Formula  Space group  System  Functional  Remark  Valence band maximum below the vacuum level [eV]
(100)-oriented InAl4Sb5 surface  I-4m2, No. 119  8.8 Å thick film  HSE06 hybrid DFT  -  5.16
KAsF6  C2/m  (010) surface, 11.5 Å film  DFT-LDA  -  9.78
(010)-oriented lanthanum niobate surface  P2/c, No. 13  17.0 Å thick film  r2SCAN meta-GGA  -  7.04
(110)-oriented CaZnAs surface  C2/m, No. 12  11.6 Å thick film  HISS  -  3.39
lithium hafnium chloride  R-3, No. 148  2D sheet, 2L  HISS  -  9.69
(100)-oriented Cd5STe4 surface  I-4m2, No. 119  4.5 Å thick film  HSE12s  -  5.86
(110)-oriented BeGeN2 surface  I-42d, No. 122  5.9 Å thick film  DFT-LDA  -  6.12
ScBiSb2Se6  Cm, No. 8  2D sheet, 1L  r2SCAN+rVV10  doubtful  5.50
(11-20)-oriented MgZnSSe surface  R3m, No. 160  8.0 Å thick film  vdW-DF-cx  -  6.10
SrLaAsS  R3m  (11-20) surface, 4.3 Å film  SCAN+rVV10  -  3.96
(100)-oriented Ga2Al3N5 surface  C2/m, No. 12  9.8 Å thick film  r2SCAN meta-GGA  -  4.80
(100)-oriented BaAg2SiSe2Te2 surface  C2, No. 5  11.0 Å thick film  HSE06 hybrid DFT  doubtful: the cells may differ in a second way, such as a distortion that only some of them made, so their differences needn't come from the stated change  5.56